{"compound": "ReNa3N3", "space_group": "Cmcm", "method": "r2SCAN", "computed band gap [eV]": 0.00}